Computed values

Calculations on Na3Ag2AuF6 (space group C2/m, monoclinic) (under biaxial strain of +1.6% in the (001) plane) with r2SCAN yield a longest Ag bond length in the first coordination shell of 2.071 angstrom and an out-of-plane strain normal to (001) of -0.745 %. Calculations on Ag3PdNi (space group P2/m, monoclinic) (at p = 8 GPa) with PBEsol yield a longest Ag bond length in the first coordination shell of 2.805 angstrom and a volume change of -4.569 %. Calculations on Cs4AgI3 (space group Cmmm, orthorhombic) (at p = 4 GPa) with r2SCAN yield a longest Ag bond length in the first coordination shell of 3.533 angstrom and a volume change of -24.71 %. With r2SCAN, we obtain for Au4AgSn3 (space group Pmm2, orthorhombic) (+1% strain applied along the [001] axis) a longest Ag bond length in the first coordination shell of 2.838 angstrom and an average transverse strain of -0.427 %. With r2SCAN, we obtain for MgAg2Al2 (space group C2/m, monoclinic) (under biaxial strain of +3.6% in the (001) plane) a longest Ag bond length in the first coordination shell of 3.222 angstrom. Calculations on Ag4Zn2Si2Se3S5 (space group P1, triclinic) with r2SCAN yield a longest Ag bond length in the first coordination shell of 2.758 angstrom. Calculations on Ag2Zn2TeO6 (space group C2/m, monoclinic) (at p = 8 GPa) with PBEsol yield a longest Ag bond length in the first coordination shell of 2.155 angstrom and a volume change of -12.01 %. With r2SCAN, we obtain for Ag2CdGeTe2Se2 (space group C2, monoclinic) (under biaxial strain of +0.75% in the (100) plane) a longest Ag bond length in the first coordination shell of 2.784 angstrom and an out-of-plane strain normal to (100) of -1.056 %.